compound; system; method; remark; result
non-crystalline In–Ga–Zn oxide with [In]:[Ga]:[Zn] = 2:1:3; "O atom (neighbours In at 2.00 Å (which has 6 O), In at 2.10 Å (6 O), In at 2.10 Å (5 O); 3.4 Å from the defect) at an O vacancy (charge 0; the missing O was bonded to 2 In and 2 Zn; nearest metals Zn at 1.6 Å, In at 1.7 Å, In at 2.4 Å, Zn at 2.4 Å and Zn at 3.7 Å), 1 eV broadening, energy scale calibrated to ZnO's measured peak"; r²SCAN with half a core hole; "such values missed their lab check; a learned potential made the glass"; "onset energy of the oxygen K-edge NEXAFS spectrum at the 0.25 Mb level 531.13 eV; intensity-weighted mean energy of the O K-edge absorption (528–548 eV) 538.45 eV; X-ray absorption peak energy E_p (O K edge, 1st of 3 peaks) 533.2 eV; position of the 2nd of 3 oxygen K-edge absorption peaks 539.3 eV; position of the 3rd of 3 oxygen K-edge X-ray absorption peaks 543.8 eV"
In-Ga-O in the amorphous phase (In:Ga at. ratio 1:1); "O atom (neighbours Ga at 1.99 Å (which has 5 O), In at 2.15 Å (5 O), In at 2.18 Å (6 O), In at 2.45 Å (5 O); 2.8 Å from the defect) at an O vacancy (charge +2; the missing O was bonded to 3 In; nearest metals In at 2.7 Å, In at 2.7 Å, Ga at 2.8 Å, In at 2.9 Å and In at 3.2 Å), 1 eV broadening, energy scale calibrated to ZnO's measured peak"; r²SCAN with a full core hole; "such values missed their lab check; a learned potential made the glass"; "onset energy of the oxygen K-edge NEXAFS spectrum at the 0.25 Mb level 531.61 eV; intensity-weighted mean energy of the O K-edge absorption (528–548 eV) 538.44 eV; X-ray absorption peak energy E_p (O K edge, 1st of 3 peaks) 533.5 eV; position of the 2nd of 3 oxygen K-edge absorption peaks 538.7 eV; position of the 3rd of 3 oxygen K-edge X-ray absorption peaks 541.7 eV"
amorphous In-Ga oxide (In:Ga = 1:2); O atom (neighbours Ga at 1.86 Å (which has 4 O), Ga at 2.12 Å (5 O), In at 2.18 Å (6 O), In at 2.20 Å (6 O)), defect-free, quenched sample 1, 1 eV broadening, energy scale calibrated to ZnO's measured peak; r²SCAN with half a core hole; "such values missed their lab check; a learned potential made the glass"; "onset energy of the oxygen K-edge NEXAFS spectrum at the 0.25 Mb level 532.32 eV; intensity-weighted mean energy of the O K-edge absorption (528–548 eV) 538.99 eV; X-ray absorption peak energy E_p (O K edge, 1st of 3 peaks) 534.8 eV; position of the 2nd of 3 oxygen K-edge absorption peaks 538.9 eV; position of the 3rd of 3 oxygen K-edge X-ray absorption peaks 544.4 eV"
In-Zn-O in the amorphous phase (In:Zn at. ratio 1:5); O atom (neighbours Zn at 1.94 Å (which has 4 O), Zn at 2.02 Å (4 O), Zn at 2.10 Å (4 O), In at 2.11 Å (5 O)), defect-free, quenched sample 3, 1 eV broadening, energy scale calibrated to ZnO's measured peak; LAK with a full core hole on r²SCAN geometries; "such values missed their lab check; a learned potential made the glass"; "onset energy of the oxygen K-edge NEXAFS spectrum at the 0.25 Mb level 531.42 eV; intensity-weighted mean energy of the O K-edge absorption (528–548 eV) 538.27 eV; X-ray absorption peak energy E_p (O K edge, 1st of 4 peaks) 532.7 eV; position of the 2nd of 4 oxygen K-edge absorption peaks 534.9 eV; position of the 3rd of 4 oxygen K-edge X-ray absorption peaks 537.2 eV; O K-edge NEXAFS peak position (4th of 4) 538.8 eV"